First-principles data

## van der Waals stack of two oppositely oriented SnS2 monolayers in the AbC AcB arrangement, compressive normal stress of 4 GPa across the layers, letters run bottom to top, capital letters denote anions
rev-vdW-DF2 results
remark: not checked against measurements; sensitive to the choice of valence shells
interlayer spacing d (between the facing atomic planes): 2.502 Å